Calculated properties

r²SCAN+rVV10 run on Cs4Rb2SbAs (P-6m2) finished: m_e* = 0.21 mₑ
DFT-r2SCAN run on CrCsTe2O8 (No. 147) finished: m_e* = 0.70 mₑ
DFT-r2SCAN run on K2IrCl5·H2O (Pnma) finished: m_e* = 0.90 mₑ
DFT-r2SCAN run on YGdO3 (No. 62) finished: m_e* = 0.56 mₑ
r²SCAN+rVV10 run on C12H4F6 (C2/c) finished: m_e* = 11.00 mₑ
r²SCAN+U+rVV10 run on Cs3Cr2I9 (P63/mmc) finished: m_e* = 2.10 mₑ
DFT-r2SCAN run on SrNa4Si3O9 (No. 155) finished: m_e* = 0.48 mₑ
DFT-r2SCAN run on SnP4O12 (No. 15) finished: m_e* = 0.68 mₑ
DFT-r2SCAN run on RbPF6 (No. 166) finished: m_e* = 0.59 mₑ
r²SCAN+rVV10 run on MgAgLaTe3 (No. 11) finished: m_e* = 0.39 mₑ
DFT-r2SCAN run on In2Sr2BaO6 (No. 139) finished: m_e* = 0.38 mₑ
DFT-r2SCAN run on SrBeGe2O6 (C2/c) finished: m_e* = 0.47 mₑ